First-principles data

compound	symmetry	case	experiment	functional	remark	electron affinity [eV]
lanthanum iodide (LaI₃)	Cmcm	freestanding sheet, 2 layers thick	-	r2SCAN+D4	-	3.85
Ag₂HgGeS₂Se₂ (110) surface	Fmm2	5.8 Å thick	-	optPBE-vdW	-	4.77
Y₃Sc₂AlN₆ (yttrium scandium aluminum nitride)	C2/m	(010) slab, 14.7 Å thick	-	HISS	-	1.59
Nb₂Mo₃S₇Se₃	-	neutral V_S center (site 6 of 7) in a sheet, supercell size: 30 atoms	-	r2SCAN+D3(BJ)	doubtful	6.04
YSeF	P63/mmc	(10-10) surface, 7.0 Å film	-	r2SCAN	-	3.98
hexagonal lanthanum bromide (0001) surface	-	20.0 Å thick	-	r2SCAN	-	3.49
Tl₂SeBr₆ (101) surface	I4/m	5.9 Å thick	-	HSE06	-	4.37
Ca2VO4	Pbam	(010) surface, 13.7 Å film	-	HSEsol	-	1.16
anatase titanium dioxide (101) surface	-	7.0 Å thick	TiO2 (anatase, I41/amd): electron affinity = 4.1 eV (conduction band minimum relative to vacuum)	r2SCAN	-	4.74
SrAuP (strontium gold phosphide)	P2₁3	(001) slab, 9.8 Å thick	-	HSEsol	-	3.47
In₃Ga₃SSe₅	-	Zn_Ga center (next to 1 In, 2 S and 1 Se) in a sheet, 1 in every 9 substituted	-	HSE12	doubtful	5.29
LuSeO₃F (100) surface	P2₁/m	8.5 Å thick	-	HSE06	-	2.59
silicon arsenide (SiAs)	-	neutral V_Si center (site 3 of 3) in a sheet, supercell size: 36 atoms	-	r2SCAN	-	4.72
YAlN2	Pna21	(010) surface, 3.5 Å film	-	LDA	-	2.27
Ga₅PAs₂Sb₂ (100) surface	I4̄m2	4.1 Å thick	-	r2SCAN	-	3.92
InAl₄P₂As₃ (010) surface	Cm	4.0 Å thick	-	HSE06	-	3.46